First-principles data

compound; functional; birefringence; refraction index
alpha-bismuth orthotantalate; HSE06, of the electrons alone, at long wavelengths; 0.048; 2.223